Relaxed structures from a DFT study of Zr on Al's site next to interstitial H in AlN (P63mc)

They can include metastable forms, forms that only their symmetry keeps from distorting, and reference structures, such as a clean host or a free molecule. Many lattices were held, and may come from another functional. Learned potentials proposed many of the starting structures, and made any amorphous part.

A supercell with the defect (79 Al, 1 H, 80 N and 1 Zr atoms, charge -1, net moment 1 μB), relaxed in HSE06:
161
Lattice="-12.4285 0 0 6.2142 -5.3817 9.9579 -1.5536 13.4542 0" pbc="T T T"
Al -9.293 1.709 0.012
Al -12.498 1.88 0.009
Al -7.758 4.468 0.005
Al -4.659 4.493 0
Al -1.576 4.513 0.001
Al -9.303 7.131 0.008
Al -3.127 7.167 0.001
Al -10.84 9.757 0.005
Al -9.388 12.621 0.01
Al -6.243 12.566 0.003
H -9.3 0.011 0.542
N -7.729 -0.905 1.943
N -4.653 -0.892 1.904
N -1.559 -0.896 1.895
N -9.307 1.832 1.944
N -6.202 1.796 1.9
N -3.103 1.795 1.901
N -0.005 1.806 1.91
N -10.88 4.487 1.903
N -7.757 4.493 1.911
N -4.657 4.488 1.905
N -1.558 4.49 1.901
N -9.316 7.163 1.911
N -6.212 7.175 1.903
N -3.114 7.17 1.904
N -0.003 7.173 1.895
N -10.87 9.854 1.903
N -7.763 9.86 1.907
N -4.665 9.867 1.901
N -1.558 9.859 1.893
N -10.882 -0.901 2.024
Al -10.857 0.909 2.507
Al -7.764 0.898 2.496
Al -4.658 0.897 2.492
Al -1.55 0.894 2.491
Al -9.319 3.604 2.494
Al -6.212 3.583 2.486
Al -3.104 3.587 2.488
Al -0.002 3.595 2.497
Al -10.88 6.276 2.486
Al -7.759 6.279 2.501
Al -4.666 6.278 2.499
Al -1.555 6.28 2.487
Al -9.318 8.965 2.487
Al -6.214 8.964 2.493
Al -3.11 8.969 2.48
Al -0.001 8.97 2.483
Al -10.857 11.669 2.505
Al -7.752 11.659 2.493
Al -4.661 11.664 2.485
Al -1.56 11.658 2.491
N -9.311 -1.803 4.407
N -6.202 -1.792 4.394
N -3.106 -1.79 4.381
N -0.015 -1.799 4.396
N -7.764 0.902 4.401
N -4.657 0.895 4.394
N -1.552 0.894 4.392
N 1.549 0.914 4.41
N -9.327 3.602 4.396
N -6.214 3.58 4.381
N -3.101 3.583 4.384
N -0.005 3.595 4.398
N -7.762 6.282 4.408
N -4.669 6.277 4.404
N -1.553 6.277 4.38
N 1.545 6.279 4.384
N -9.324 8.967 4.379
N -6.213 8.961 4.401
N -3.104 8.969 4.372
N 0.001 8.967 4.381
Al -7.762 -0.897 4.976
Al -4.654 -0.901 4.987
Al -1.556 -0.901 4.986
Al 1.551 -0.897 4.954
Al -9.321 1.802 4.976
Al -6.211 1.789 4.983
Al -3.104 1.789 4.981
Al -0.004 1.799 4.986
Al -7.766 4.475 4.971
Al -4.66 4.468 4.964
Al -1.558 4.49 4.986
Al 1.55 4.49 4.984
Al -9.332 7.179 4.967
Al -6.215 7.175 5.019
Al -3.101 7.18 4.963
Al -0.006 7.177 4.979
Al -7.776 9.871 4.964
Al -4.651 9.872 4.963
Al -1.55 9.868 4.969
Al 1.553 9.863 4.979
N -6.239 -3.572 6.844
N -3.086 -3.575 6.844
N -4.657 4.448 6.844
N -3.09 7.184 6.843
N 0.018 -3.581 6.852
N 3.106 -3.587 6.877
N -7.772 -0.891 6.875
N -4.654 -0.906 6.888
N -1.551 -0.9 6.883
N 1.554 -0.894 6.867
N -6.21 1.783 6.883
N -3.103 1.78 6.878
N -0.006 1.798 6.886
N 3.103 1.793 6.876
N -7.77 4.455 6.857
N -1.561 4.489 6.887
N 1.547 4.488 6.884
N -9.349 7.185 6.854
N -0.01 7.177 6.875
N -6.225 7.17 6.959
Al -7.829 6.244 7.44
Al -4.602 6.243 7.43
Al -6.211 9.039 7.43
Al -3.092 8.977 7.45
Al -6.222 -1.787 7.469
Al -3.097 -1.803 7.494
Al 0.007 -1.796 7.461
Al 3.104 -1.791 7.458
Al -7.774 0.899 7.464
Al -4.656 0.887 7.474
Al -1.551 0.888 7.475
Al 1.55 0.895 7.46
Al -6.213 3.581 7.463
Al -3.105 3.572 7.474
Al -0.008 3.591 7.476
Al 3.098 3.581 7.47
Al -1.563 6.288 7.492
Al 1.537 6.284 7.473
Al -0.001 8.972 7.466
Al 3.106 8.972 7.463
N -1.445 -4.422 9.303
N -4.76 -4.197 9.272
N -4.47 6.043 9.27
N 4.458 6.163 9.286
N 1.574 -4.479 9.365
N 4.646 -4.484 9.367
N -3.085 -1.803 9.388
N 0.021 -1.778 9.366
N 3.103 -1.787 9.366
N -6.255 -1.729 9.366
N -4.658 0.884 9.374
N -1.54 0.875 9.372
N 1.545 0.894 9.365
N 4.642 0.91 9.366
N -3.072 3.512 9.372
N -6.229 3.564 9.366
N -0.011 3.587 9.373
N 3.07 3.554 9.367
N -1.566 6.296 9.385
N 1.501 6.279 9.368
Zr -6.115 7.234 9.769
Al 0.038 -3.567 9.949
Al 4.619 4.45 9.949
Al 3.105 -3.584 9.956
Al -4.652 -0.92 9.955
Al -6.221 1.775 9.952
Al -0.004 1.794 9.957
Al -1.567 4.498 9.957
Al 1.538 4.487 9.953
Al 3.055 7.16 9.951
